missing O atom with N added, near the boundary of amorphous Al2O3 on amorphous InGaZn4O7, 1.0 angstroms inside the InGaZn4O7 (amorphous) from interface 1
functional: r²SCAN
remark: one site in one model; the glass itself may hold the carrier; includes a wider rearrangement of the stack; the same calculation in HSE06 missed its lab check
(+3/+2) charge transition level above the VBM of amorphous InGaZn4O7: 0.16 eV
(+2/0) charge transition level above the VBM of amorphous InGaZn4O7: 0.37 eV
(+2/-1) charge transition level above the VBM of amorphous InGaZn4O7: 0.43 eV